Computed values

crystal, system, method, remark, IR intensity per cell with the field normal to the surface [km/mol]
hydroxylated (101) face of α-cristobalite SiO2 with 4.9 OH nm⁻² present as single silanols, "band of the Si-O stretch of OH bonded to Si (2 modes per cell) at the reacting site before the step Hf-O-H* + SiH(NMe2)3 → Hf-O-SiH(NMe2)2* + HNMe2 (earlier: HfCl4 binds at O-H and loses Cl as HCl, then H2O replaces the grafted group's Cl with OH, releasing HCl (three times)), 1.6 nm² surface cell", r2SCAN+rVV10, not checked against measurements, 110